Simulation summary

- cubic BAs (F-43m), Ta on B's site, with the pure elements as reservoirs: HSE06 hybrid DFT (remark: a hybrid suits this metal reservoir poorly; not checked against measurements) formation energy with Fermi level in mid gap 5.12 eV, most stable charge with Fermi level in mid gap 0.00 e, formation energy with Fermi level at valence band top (charge +2) 4.20 eV, formation energy with Fermi level at valence band top (charge +1) 4.38 eV, formation energy with Fermi level at valence band top (charge 0) 5.12 eV, formation energy with Fermi level at valence band top (charge -1) 6.38 eV
- rutile F2Mg (P4_2/mnm, #136), boron atom occupying a magnesium lattice site, using elemental reference phases for the atomic chemical potentials: HSE06 hybrid DFT (remark: not checked against measurements) formation energy with Fermi level in mid gap 4.86 eV, most stable charge with Fermi level in mid gap 1 e, formation energy with Fermi level at valence band top (charge +1) 0.12 eV, formation energy with Fermi level at valence band top (charge 0) 7.82 eV, formation energy with Fermi level at valence band top (charge -1) 15.98 eV
- indium phosphide InP, tellurium atom occupying a phosphorus lattice site, using elemental reference phases for the atomic chemical potentials: HSE06 hybrid DFT (remark: not checked against measurements) formation energy with Fermi level in mid gap -0.08 eV, most stable charge with Fermi level in mid gap 1 e, formation energy with Fermi level at valence band top (charge +1) -0.79 eV
- tetragonal zinc tin oxide Zn2SnO4 (P4_122, #91), aluminum interstitial, using elemental reference phases for the atomic chemical potentials: r²SCAN with HSE06 band edges (remark: a lower state may be missing; the guest may have taken a host atom's site; not checked against measurements) formation energy with Fermi level in mid gap -4.99 eV, most stable charge with Fermi level in mid gap 3 e
- zinc oxide ZnO, lanthanum atom occupying a zinc lattice site, using elemental reference phases for the atomic chemical potentials: rev-vdW-DF2 with HSE06 band edges (remark: not converged with the cell's size; not checked against measurements) formation energy with Fermi level in mid gap -4.05 eV, most stable charge with Fermi level in mid gap 1 e
- alpha-Ga2O3 (R-3c, #167), nickel atom occupying a gallium lattice site, using elemental reference phases for the atomic chemical potentials: HSE06 hybrid DFT (remark: a hybrid suits this metal reservoir poorly; not checked against measurements) formation energy with Fermi level in mid gap 2.14 eV, most stable charge with Fermi level in mid gap -1 e, formation energy with Fermi level at valence band top (charge +3) 1.17 eV, formation energy with Fermi level at valence band top (charge +2) 1.18 eV, formation energy with Fermi level at valence band top (charge +1) 1.31 eV, formation energy with Fermi level at valence band top (charge 0) 2.69 eV
- ferroelectric LiO3Ta, titanium atom occupying a lithium lattice site, using elemental reference phases for the atomic chemical potentials: HSE06 hybrid DFT (remark: a hybrid suits this metal reservoir poorly; not checked against measurements) formation energy with Fermi level in mid gap -3.84 eV, most stable charge with Fermi level in mid gap 3 e, formation energy with Fermi level at valence band top (charge +3) -12.07 eV, formation energy with Fermi level at valence band top (charge +2) -8.36 eV, formation energy with Fermi level at valence band top (charge +1) -3.62 eV, formation energy with Fermi level at valence band top (charge 0) 1.50 eV
- 3C-CSi (F-43m, #216), gallium atom occupying a silicon lattice site, using elemental reference phases for the atomic chemical potentials: HSE06 hybrid DFT (remark: not checked against measurements) formation energy with Fermi level in mid gap 2.31 eV, most stable charge with Fermi level in mid gap -1 e, formation energy with Fermi level at valence band top (charge -1) 3.43 eV
- monoclinic HfO2 (P2_1/c, #14), yttrium atom occupying a hafnium lattice site, using elemental reference phases for the atomic chemical potentials: HSE06 hybrid DFT (remark: a hybrid suits this metal reservoir poorly; not checked against measurements) formation energy with Fermi level in mid gap 0.85 eV, most stable charge with Fermi level in mid gap -1 e, formation energy with Fermi level at valence band top (charge +1) 2.10 eV, formation energy with Fermi level at valence band top (charge -1) 3.69 eV
- beta-N4Si3 (P6_3/m, #176), gallium atom occupying a silicon lattice site, using elemental reference phases for the atomic chemical potentials: rev-vdW-DF2 with HSE06 band edges (remark: not checked against measurements) formation energy with Fermi level in mid gap 1.70 eV, most stable charge with Fermi level in mid gap -1 e
- cubic SrTiO3 (Pm-3m), Zn on Ti's site, with the pure elements as reservoirs: r²SCAN with HSE06 band edges (remark: not checked against measurements) formation energy with Fermi level in mid gap 7.09 eV, most stable charge with Fermi level in mid gap -2 e
- alpha-quartz GeO2 (P3_121, #152), indium atom occupying a germanium lattice site, using elemental reference phases for the atomic chemical potentials: HSE06 hybrid DFT (remark: not checked against measurements) formation energy with Fermi level in mid gap 2.86 eV, most stable charge with Fermi level in mid gap -1 e, formation energy with Fermi level at valence band top (charge -1) 5.79 eV